DFT-r2SCAN gives polar orthorhombic (Pca21) HfO2 with Ba on 6.25% of the cation sites and compensating vacancies on 3.12% of the O sites ((111) film, +2% biaxial strain, Hf30Ba2O62 SQS cell, single domain, axis 1 = long axis, axis 3 ∥ P (fluorite reference)) (remark: not checked against measurements; the polar phase is strongly distorted) a piezoelectric stress constant e31 of -3.09 C/m2, a piezoelectric stress constant e32 of -3.90 C/m2, a piezoelectric stress constant e15 of -0.42 C/m2 and a piezoelectric stress constant e24 of 0.31 C/m2.
DFT-r2SCAN gives (Ca, Nb)-codoped w-GaN with Ca on 25% and Nb on 12.5% of cation sites (zero external stress, random alloy modelled by one Ga30Ca12Nb6N48 SQS, no domain walls) (remark: not checked against measurements) a piezoelectric stress constant e31 of -0.70 C/m2, a piezoelectric stress constant e15 of -0.35 C/m2 and a substrate-clamped piezoelectric coefficient (e31,f) of -0.66 C/m2.